InGaZnO4 in the amorphous phase, O atom (bonded to 1 In, 1 Ga and 2 Zn; 2.85 Å from the defect) at interstitial H (charge -1; as H on metal; nearest metals Ga at 1.6 Å, Zn at 1.8 Å, Zn at 2.9 Å, Zn at 3.2 Å and Zn at 3.3 Å); HSE06 on r2SCAN geometries (remark: such values missed their lab check; a learned potential made the glass; the structure isn't a minimum in HSE06; usually not the lowest form at this charge); ¹⁷O quadrupolar coupling constant C_Q: -2.38 MHz